compound & space group & case & method & remark & result \\
\hline
V_In near the interface of Al₂O₃ with cation-terminated In₀.₅Ga₀.₅As(001) & - & 9.3 Å into the In0.5Ga0.5As from interface 2, the lower cation-terminated (001) face of In0.5Ga0.5As against Al2O3, at a site bonded to 4 As & DFT (r2SCAN) & one site in one model; the defect moves or rebonds away from this site; the same calculation in HSE06 missed its lab check & U_eff (q = +2) -0.35 eV \\
c-BN & - & magnesium on the boron site complexed with sulfur on the nitrogen site, charge 0, atom: S with 3 B at 1.78 Å and 1 Mg at 2.16 Å, part of the defect & PBEsol ΔSCF on r2SCAN geometries & such values missed their lab check, which had only other elements & ΔE_B(S 2p) relative to S_N (q = +1) -1.76 eV \\
Al₇BN₈ & Cm & nickel on the aluminum site, atomically ordered alloy, substitution at the 4b Wyckoff site, 4 neighbouring N atoms, average site–N distance 1.90 Å & DFT (r2SCAN) & - & nearest-neighbour Ni–N distance, charge state +3 1.82 Å; off-center displacement of Ni (charge state +3) 0.17 Å; nearest-neighbour Ni–N distance, charge state 0 1.90 Å; off-center displacement of Ni (charge state 0) 0.01 Å; nearest-neighbour Ni–N distance, charge state -1 1.98 Å; off-center displacement of Ni (charge state -1) 0.11 Å \\
W(110)(2×1)-O at half-monolayer coverage, threefold-hollow sites & - & recoil ejection of W from the surface, W launched straight out along the surface normal, E_recoil = 11.22 eV, 10×W-W + 1×W-O bonds, 1.20 Å under the highest atom, A = 1.13 nm², T = 0 K, one run & r2SCAN molecular dynamics & - & E_kin,⊥ of the W atom at 162.68 fs 1.18 eV; E_kin,⊥ of the W atom at 210.68 fs 0.78 eV; E_kin,⊥ of the W atom at 270.68 fs 0.59 eV \\
α-quartz SiO₂ & - & phosphorus on the silicon site complexed with zirconium on the silicon site, charge 0, spin 1/2, about C1 symmetry, nucleus: Zr with 5 O at 1.92 to 2.76 Å, part of the defect, 3.15 Å from the atom with the most spin & r2SCAN on HSE06 geometries & this charge is never the stable one; the isotropic part lacks core polarization; in a test radical the isotropic part was over 25% off the all-electron value & Zr-91 spin-dipolar hyperfine constant A_dip (A∥ = A_iso + 2A_dip) 0.29 MHz \\
In-Sn-Zn-O in the amorphous phase, cation composition In:Sn:Zn = 4:1:1 & - & - & DFT (r2SCAN) & a learned potential made the glass; this method missed its lab check & density 6.72 g/cm³ \\
a-InZnO (In:Zn = 1:2) & - & O atom (of a hydroxyl; neighbours Zn at 1.97 Å (which has 4 O), Zn at 2.02 Å (4 O), Zn at 2.14 Å (4 O); H at 0.969 Å; 0.97 Å from the defect) at interstitial H (charge -1; as a hydroxyl; nearest metals Zn at 2.5 Å, Zn at 2.6 Å, Zn at 2.7 Å, Zn at 2.8 Å and Zn at 2.9 Å) & HSE06 on r2SCAN geometries & such values missed their lab check; a learned potential made the glass; it may ionize in a larger cell; metals trap two of the electrons, and in HSE06 such forms are almost never as stable as charge +1; includes a lasting rearrangement of the glass & ¹⁷O quadrupolar coupling constant C_Q -6.83 MHz; η (EFG) 0.13 \\
surface-hydroxylated m-ZrO₂(1̄11) (4.5 OH_br/nm²) & - & Zr atom (in C9H17N2O3Zr; bonded to 2 N and 5 C, and to 2 O of the surface) of the adsorbed product of the step O-Zr(C5H5)(NMe2)2* + O3 → O-Zr(C5H5)(NMe2)(NMeCH2-OOOH)* (earlier: ZrCp(NMe2)3 binds at O-H and loses NMe2 as HNMe2), coverage = 0.75/nm2 & r2SCAN ΔSCF on r2SCAN+rVV10 geometries & its lab check passed, but had no case like this; its calibration, in a metal, may not carry over; the product may have lower forms; less sure for a transition metal in a compound & binding energy E_b of the zirconium 3d5/2 level with respect to the vacuum level of the surface without adsorbates (calibrated to one measured line) 185.74 eV \\
H₂O₂-induced oxidation in water of the Ge–Sn linkage in a GeH₂(OH)–SnH₃ cluster representing GeSn & - & reactants plus 3 explicit H2O, etchant conc. 1 M, multistep oxidative route & LC-ωPBE-D3(BJ)/SMD//B3LYP-D4 & this method missed its lab check; the change with temperature is unreliable & log10 of the reaction rate per bond in 1/s from the Eyring equation at 80 °C with 1 M etchant -10.0 \\
bare Cu2O(111) & - & O atom (in CH3O3S; bonded to S; one of 2 alike) of reacted MeSO3H (split into CH3O3S (on Cu) and H (on O)), coverage 0.81 per nm² & PBEsol ΔSCF on r2SCAN+rVV10 geometries & its lab check passed, but had no case like this; another termination may be more stable; the surface is metastable, as it has a lower form; includes a rearrangement of the slab; other products may be lower & binding energy E_b of the oxygen 1s level with respect to the vacuum level of the surface without adsorbates (calibrated to one measured line) 536.69 eV; O 1s BE shift from the substrate signal 0.69 eV \\
Ni₂Si & Pnma & Co₂Si prototype, b < a < c setting, pure shear stress on (101) along [010], other strains free to relax & DFT (r2SCAN) & this method missed its lab check & theoretical shear strength at the first true-stress peak 9.51 GPa; normalized ideal shear strength τ_max/G 0.123 \\
Os & P63/mmc & Rh migration by the vacancy mechanism, on Os's site, paired with a vacancy of Os & optB86b-vdW on r2SCAN geometries & not checked against measurements & migration energy in the (001) plane 3.07 eV; upper bound on the 3D migration barrier 3.22 eV; highest saddle-point energy for solute jumps, relative to the most stable solute–vacancy pair 2.57 eV; vacancy–solute binding energy, positive for attraction 0.17 eV \\
H-covered Ge(001)-2×1 & - & reaction AsH3(g) + H* → AsH2* + H2(g) (exchange with a surface group; the two bonds swap partners) at a surface Ge atom, cell cross-section 2.56 nm² parallel to the surface & r2SCAN+rVV10 & not checked against measurements & E_ads before reaction (negative = bound) -0.21 eV; reaction energy ΔE, separated reactants → separated products -0.51 eV; pre-desorption reaction energy, from separated reactants to adsorbed products -0.53 eV; desorption energy of the gaseous product 0.02 eV \\
4H-SiC & - & scandium on the silicon site complexed with interstitial fluorine, 4H polytype, charge -1, spin 1/2, on the quasi-cubic site of Si, about C1 symmetry, nucleus: Si with 4 C at 1.87 to 1.89 Å, 4.38 Å from the atom with the most spin & r2SCAN on HSE06 geometries & this charge is never the stable one; the isotropic part lacks core polarization & ²⁹Si isotropic hyperfine coupling constant -18.6 MHz; anisotropic part b of the silicon-29 hyperfine interaction (where A∥ = a + 2b) -3.67 MHz \\
bilayer of HfSSe (S-Hf-Se from the bottom) on GaSe with its upper layer shifted 5/12 of the cell's long diagonal from AbbA AcB stacking & - & bottom-to-top lettering, capital letters mark anions, one common strained lattice for all layers, AbbA BaC registry at 1/3 & r2SCAN+rVV10 & not checked against measurements & E_rel (reference stacking: AbbA BaC) 5.75 meV per unit cell; vdW gap d_vdW (atomic plane to atomic plane) 3.272 Å; electrostatic potential jump from the vacuum below to the vacuum above -92.3 mV \\
ZrSi₂ & Cmcm & lanthanum on the silicon site, most favorable crystallographically distinct site, rich conditions limited only by the pure elements or spontaneous vacancies, no other intermetallics or compounds included & DFT (r2SCAN) & not checked against measurements & dissolution energy of La from bulk La (Zr-rich) 2.66 eV; dissolution energy of La from bulk La (Si-rich) 3.46 eV \\
a shorted capacitor of wurtzite AlN (0001) between CoAl(110) electrodes & - & 8 cation planes thick, CsCl-type CoAl strained to fit the film, abrupt single-domain model, polarized from bottom to top, with one N vacancy in the outermost layer at the bottom interface, one per 42 Å², neutral cell & r2SCAN+rVV10 & not checked against measurements & post-relaxation distance from the vacant lattice site to the closest N 2.87 Å; post-relaxation distance from the vacant lattice site to the closest Co 1.66 Å; post-relaxation distance from the vacant lattice site to the closest Al 1.73 Å \\
InGaZnO₄ (amorphous, low density, 5.53 g/cm³) & - & O atom (neighbours Ga at 1.86 Å (which has 4 O), Zn at 2.01 Å (3 O), Zn at 2.04 Å (4 O), In at 2.56 Å (6 O); 2.45 Å from the defect) at an O vacancy (charge +2; the missing O was bonded to 2 Ga and 2 Zn; nearest metals Zn at 2.1 Å, Ga at 2.3 Å, Ga at 2.4 Å, Zn at 2.4 Å and Ga at 2.9 Å), convolved with a 1 eV broadening function, energies calibrated on the observed peak of ZnO & r2SCAN with half a core hole & such values missed their lab check; a learned potential made the glass & O K-edge XANES onset energy at σ = 0.25 Mb 531.51 eV; centroid energy of the O K-edge absorption spectrum between 528 and 548 eV 538.61 eV; O K-edge XAS peak position (1st of 3 peaks) 534.7 eV; photon energy of O K-edge absorption peak 2 of 3 539.0 eV; E_peak (O K-edge absorption, peak 3 of 3) 544.0 eV \\
TiSi₂ & Fddd & vacancy-mediated calcium diffusion, replacing silicon, with a silicon-site vacancy as its partner, axes labelled in order of increasing length a, b, c & DFT (r2SCAN) & not checked against measurements; activation energies built on it missed their lab check & activation energy for migration in the [11̄0] direction 1.76 eV; upper bound on the 3D migration barrier 1.79 eV; highest saddle-point energy for solute jumps, relative to the most stable solute–vacancy pair 1.74 eV \\
O diffusion along the Σ11 (113)[1-10] symmetric tilt grain boundary in fcc Ir & - & - & DFT (PBEsol) & the same calculation in r2SCAN missed its lab check & activation energy for migration of interstitial O along [11̄0] 1.09 eV; activation energy for migration of interstitial O along [332̄] 1.86 eV \\
a-InZnO (In:Zn = 1:3) & - & Zn atom (bonded to 5 O; 3.82 Å from the defect) at interstitial H (charge -1; as H on metal; nearest metals Zn at 1.6 Å, Zn at 1.9 Å, In at 2.2 Å, Zn at 3.0 Å and Zn at 3.1 Å) & LAK on r2SCAN geometries & such values missed their lab check; a learned potential made the glass; usually not the lowest form at this charge & ⁶⁷Zn quadrupolar coupling constant C_Q 17.8 MHz \\
Mn substituting for Ru at the Σ5 (210)[001] symmetric tilt grain boundary in CsCl-type RuAl & - & one solute atom per 1.19 nm² & RPBE & not checked against measurements & Rice-Wang ΔW_sep per solute, most favorable free-surface site on either side of the fracture (< 0 embrittling) -0.24 eV \\
cubic Y₂O₃ & Ia3̄ & titanium on the yttrium site, Y site type: 6 × O at mean 2.28 Å, spin polarization 1 μB at q = 0 and 2 μB at q = -1 & HSE06 + one-dimensional multiphonon theory & other routes probably dominate; such values missed their lab check badly, and real capture can be far faster & direct multiphonon-emission cross section for conduction-band electron capture at 300 K, q = 0 1.3e-19 cm²; direct multiphonon-emission cross section for conduction-band electron capture at 150 K, q = 0 6.7e-20 cm²; direct multiphonon-emission cross section for conduction-band electron capture at 450 K, q = 0 2.5e-19 cm²; electron capture coefficient C_n at 300 K by direct multiphonon capture, initial charge state 0 2.1e-12 cm³/s; activation energy of the electron capture cross-section near 300 K, charge state 0 0.04 eV \\
isolated Pd adatom at the A-type step (square microfacet) of Hf(0001) & - & - & DFT (PBEsol) & - & relative energy of the lower-edge step site (terrace = 0) -0.500 eV \\